oxygen vacancy in amorphous mixed In–Zn oxide, metal ratio In:Zn = 1:2, N = 156 atoms, sample 7, E_F − E_CBM = 0, with respect to ½O2 by DD-PBE0 (remark: a learned potential made the glass; not checked against measurements) -> defect formation energy at the lowest-energy site, q = 0 2.57 eV
a-Sn-Zn-O (Sn:Zn = 1:2) containing an H_i defect, sample-averaged, Fermi level at the conduction band minimum (n-type limit), ½H2 reference by HSE06 (relaxed in HSE06) (remark: a learned potential made the glass; not checked against measurements) -> defect formation energy at the lowest-energy site, q = +1 -1.05 eV, E_form at the most stable site (q = -1, hydride only for q = -1) 0.44 eV
a-In-W-O (In:W = 14:1) containing an H_i defect, N = 156 atoms, sample 2, E_F − E_CBM = 0, with respect to ½H2 by HSE06 (remark: a learned potential made the glass; not checked against measurements) -> defect formation energy at the lowest-energy site, q = +1 -1.12 eV, E_form at the most stable site (q = -1, hydride only for q = -1) 0.63 eV
a-In-Mg-O (In:Mg = 5:1) containing an H_i defect, N = 145 atoms, sample 2, E_F − E_CBM = 0, with respect to ½H2 by HSE06 (remark: a learned potential made the glass; not checked against measurements) -> defect formation energy at the lowest-energy site, q = +1 -1.54 eV, E_form at the most stable site (q = -1, hydride only for q = -1) 0.94 eV
low-density a-InGaZnO4 (5.24 g/cm³) with interstitial H, N = 168 atoms, sample 6, E_F − E_CBM = 0, with respect to ½H2 by r2SCAN (remark: a learned potential made the glass; not checked against measurements; includes a lasting rearrangement of the glass) -> formation energy E_f at the most favorable site for OH with two neighboring trapped electrons at charge -1 -0.02 eV
a-In-Sn-O (In:Sn = 9:1) containing an H_i defect, N = 153 atoms, sample 2, E_F − E_CBM = 0, with respect to ½H2 by HSE06 (remark: a learned potential made the glass; not checked against measurements; the trap may ionise in a larger cell) -> formation energy E_f at the most favorable site for OH with two neighboring trapped electrons at charge -1 0.61 eV
interstitial H in amorphous In-Hf-Zn oxide (In:Hf:Zn = 3:1:2), 145-atom sample no. 5, Fermi level at the conduction band minimum, against ½H2 by DD-PBE0 (remark: a learned potential made the glass; not checked against measurements; includes a lasting rearrangement of the glass) -> formation energy E_f at the most favorable site for OH with two neighboring trapped electrons at charge -1 -0.67 eV
H_i defect in amorphous In-Sn-Zn oxide, cation ratio In:Sn:Zn = 3:1:2, N = 145 atoms, sample 2, E_F − E_CBM = 0, with respect to ½H2 by DD-PBE0 (remark: a learned potential made the glass; not checked against measurements) -> defect formation energy at the lowest-energy site, q = +1 -1.05 eV, E_form at the most stable site (q = -1, hydride only for q = -1) 0.66 eV
interstitial H in amorphous In-W oxide (In:W = 5:1), 165-atom sample no. 1, Fermi level at the conduction band minimum, against ½H2 by HSE06 (relaxed in HSE06) (remark: a learned potential made the glass; not checked against measurements) -> defect formation energy at the lowest-energy site, q = +1 -0.96 eV, E_form at the most stable site (q = -1, hydride only for q = -1) 0.35 eV
a-In-Sn-O (In:Sn = 5:1) containing an H_i defect, N = 155 atoms, sample 5, E_F − E_CBM = 0, with respect to ½H2 by HSE06 (relaxed in HSE06) (remark: a learned potential made the glass; not checked against measurements) -> defect formation energy at the lowest-energy site, q = +1 -1.64 eV, E_form at the most stable site (q = -1, hydride only for q = -1) 1.53 eV, formation energy E_f at the most favorable site for OH with two neighboring trapped electrons at charge -1 0.80 eV
a-Ga-Zn-O (Ga:Zn = 5:1) containing an H_i defect, N = 174 atoms, sample 3, E_F − E_CBM = 0, with respect to ½H2 by HSE06 (remark: a learned potential made the glass; not checked against measurements) -> formation energy E_f at the most favorable site for OH with two neighboring trapped electrons at charge -1 0.17 eV
a-In-Hf-O (In:Hf = 5:1) containing an H_i defect, N = 155 atoms, sample 4, E_F − E_CBM = 0, with respect to ½H2 by HISS (remark: a learned potential made the glass; not checked against measurements; includes a lasting rearrangement of the glass) -> formation energy E_f at the most favorable site for OH with two neighboring trapped electrons at charge -1 -0.97 eV